{"compound": "InMe3 on the adsorbate-free Co(0001) surface", "system": "coverage 1.19 per nm², reacted: split into InCH3 (on Co) and 2 × CH3 (on Co), 2 In-C bonds opened", "method": "r²SCAN+rVV10", "shortest adsorbate–surface In–Co distance [angstrom]": 2.52, "shortest adsorbate–surface C–Co distance [angstrom]": 2.14}